Calculated properties

Within rev-vdW-DF2, a (101) slab of Ni1 Rh4 (space group No. 87) (thickness t = 9.4 Å) (remark: doubtful: it includes the strain energy of another functional's geometry) is found to have a surface energy per unit area of 2.85 J m⁻².
As1 O8 Sc2 V1 (space group No. 119) was studied in B3LYP, where its computed energy band gap equals 5.10 eV.
Within PBEsol+DMFT, the (110) surface of Ni4Zn (space group I4/m) (7.8 Å film) is found to have a highest long-lived on-site d-electron moment in the paramagnetic (PM) phase of 0.519 μ_B, an instantaneous d-shell moment (maximum over sites) of 1.002 μ_B and a mass enhancement factor of 2.513.
Within DFT (PBEsol), a Te substitutional on Se in tetragonal Cu2CdGeSe4 (1 out of 16) (remark: doubtful: the k-points may have missed a band edge, or a crossing of bands) is found to have a computed energy gap between occupied and unoccupied states of 0.015 eV.
A W substitutional on Mo (14-fold site) in Cr1 Mo3 (space group No. 123) (1 out of 24) was studied in PET-OMat-S (machine-learned potential), where its substitutional energy equals -0.03 eV.
Within r2SCAN meta-GGA, Mg2HfGeO6 (space group R3) (remark: doubtful) is found to have a hole eff. mass (directional harmonic avg.) of 1.685 m0.
Ag1 Ni5 Rh3 (space group No. 42) was studied in HSE06 hybrid DFT, where its computed energy band gap equals 0.00 eV.
Ba1 Ga1 Pt1 (space group No. 129) was studied in SevenNet-l3i5 (machine-learned potential), where its lowest zone-center optical phonon frequency (negative if imaginary) equals 49.26 1/cm.
Within r2SCAN meta-GGA, a (001) slab of Fe1 Ni6 Pd2 (space group No. 12) (thickness t = 10.8 Å) is found to have an average distance from each atom to its closest neighbor of 2.435 Å, a slab thickness d between the centres of the outermost atoms of 9.187 Å and a smallest interatomic separation of 2.363 Å.
A neutral vacant Mg site (site 2 of 3) in Cd1 Mg3 Se6 Zn2 (space group No. 8) (periodic cell with 36 atoms) was studied in r2SCAN meta-GGA, where its average outward movement of the atoms coordinating the defect site equals -0.137 Å and its maximum host-atom displacement equals 0.256 Å.
Ag substituting for Au in LaAuCu4 (space group F-43m) (1 in 4) was studied in HSE06 hybrid DFT, where its density of states within about 0.4 eV of the Fermi energy equals 0.382 states/eV per atom.
Fe1 Pt5 (space group No. 189) was studied in MEAM (force field), where its modulus of rigidity (Hill average) equals 76.22 GPa, its Young's modulus (Voigt–Reuss–Hill average) equals 209.1 GPa, its single-crystal elastic constant C11 equals 386.6 GPa, its single-crystal elastic constant C12 equals 227.3 GPa, its single-crystal elastic constant C13 equals 204.7 GPa and its single-crystal elastic constant C33 equals 393.7 GPa.